First-principles data

[GW (G0W0@r2SCAN)] Ga₂SSe₂ (space group C2/m), on the lattice of Sc2SSe2: calculated electronic band gap = 1.14 eV
[DFT (PBEsol)] CoNi (space group P-3m1): DOS within ~0.2 eV of EF = 0.995 states/eV per atom, mean carrier speed at the Fermi energy = 3.048 10⁵ m/s, electron spin polarization in an energy window around EF = -68.11 %, maximum spin magnetic moment on a single atom = 1.607 Bohr magnetons; vs experimental value: CoNi (Fm-3m): ordered moment = 1.8 μB (for Co, neutron diffraction)